Calculated properties

ωB97X-D3(BJ) run on the transition state of the gas-phase abstraction Rh(EtCp)(CO)2 + H → Rh(cyclo[C(CHCH3)CHCHCHCH])(CO)2 + H2, doublet path finished: magnitude of the imaginary frequency = 1370 cm-1, total Hirshfeld charge on the first reactant's atoms = 0.02 e, net spin population on the first reactant's atoms = 0.52
r2SCAN run on interstitial Y in a-C:H (36 at.% H), charge +1 e, most stable site in each amorphous cell, cell-averaged (remark: the glass is a bond-switching model; an electronic state is unsure) finished: Bader charge of Y = 1.96 e, net spin moment = 0.0 μB